Simulation summary

PET-OMat-S (machine-learned potential) run on Al2Ga2PAs3 (Pmm2) finished: atomic volume = 22.9 Å³ per atom
HSE06 hybrid DFT run on ScTiRh (P-62m, no. 189) finished: atomic volume = 18.0 Å³ per atom